| formula | symmetry | system | functional | result |
|---|---|---|---|---|
| hexagonal Al3MnY3SiGe | P-6, No. 174 | - | HSE | net magnetic moment 0.34 μB/atom |
| monoclinic GaBiO3 | P2_1/c, No. 14 | neutral vacant gallium site (VGa), 40-atom cell, from the pure elements | GGA-PBEsol | formation energy 6.98 eV |